Ra2SrAl2As4 (C2/m) by PBEsol => formation energy -0.9 eV/atom
Sr2Ga2Bi (Cmmm), (001) in-plane biaxial strain of +3%, no out-of-plane cell relaxation by HSEsol+SOC => density of states within about 0.2 eV of the Fermi level 0.449 states/eV per atom, energy relative to the unstrained cell 15.45 meV/atom, mean in-plane stress, positive in tension 2.623 GPa
Zr3VAu2 (Cm) by PBEsol => density 10.55 g/cm³, mean distance to the nearest neighbour 2.822 Å, lattice constant a 11.23 Å, lattice constant b 3.117 Å, lattice constant c 6.690 Å, β of the conventional cell 105.0 °
TiPt2S3Se3 (P3m1), (0001)-plane biaxial strain: +1.6% by HSE06+D3 => calculated band gap 0.7 eV
WSTe (P6_3mc) by GW (G0W0 from PBE) => calculated band gap 1.0 eV
LiCu3ZrTe4 (P-43m) by AM05 => volume 26 Å³/atom
Co2FeSi (Fm-3m), +3% uniaxial deformation along [111], cell otherwise fixed by PET-OMat-S (machine-learned potential) => energy relative to the unstrained cell 9.605 meV/atom, uniaxial stress, positive in tension 8.936 GPa
CoPt7 (Fm-3m) by HISS (remark: doubtful) => volume 15 Å³/atom
TiTaMoIr (F-43m) by MS-B86bl => volume 16 Å³/atom
Co2NbGe2 (I4/mmm) by PBEsol => density of states within about 0.2 eV of the Fermi level 0.620 states/eV per atom, shear modulus (Hill average) 79.24 GPa, Young's modulus (Hill average) 209.7 GPa, elastic constant C11 283.2 GPa, elastic constant C12 153.8 GPa, elastic constant C13 145.6 GPa
Pb4SSe2Te (C2/m), +1.5% biaxial strain in the (001) plane, other dimensions held by r2SCAN (remark: doubtful) => hole mass (harmonic mean over directions) 0.163 m_e
Hf2Ir (I4/mcm) by PET-OMAD-S (machine-learned potential) => volume 19 Å³/atom
TiWCSi (R3m) by MGGAC => density of states within about 0.2 eV of the Fermi level 0.683 states/eV per atom, mean Fermi velocity 3.914 10⁵ m/s
Ca3Ga2O6 (I4/mmm) by DD-RSH-CAM => onset of strong absorption (10 per μm) 5.725 eV, reflectance at 589 nm 7.963 %, refractive index at 589 nm 1.786, extinction coefficient at 589 nm 0.000, refractive index at 193 nm 1.985, extinction coefficient at 193 nm 0.130
W4CuAgGa2 (Pm), (001)-plane biaxial strain: +3% by SevenNet-0 (machine-learned potential) (remark: doubtful: it relaxed to a cell whose proportions differ from the given one's by over 8%) => energy relative to the unstrained cell 18.36 meV/atom, mean in-plane stress, positive in tension 5.788 GPa
Sc2AsSb (Fd-3m) by revTPSS (remark: doubtful: it includes the strain energy of another functional's geometry) => formation energy -1.2 eV/atom